| Compound | Case | Method | d_min(N_ads-Ru_surf) [Å] |
|---|---|---|---|
| HNMe2 adsorbed on bare Ru(10-10) | coverage 1.09 per nm², intact | rev-vdW-DF2 | 2.20 |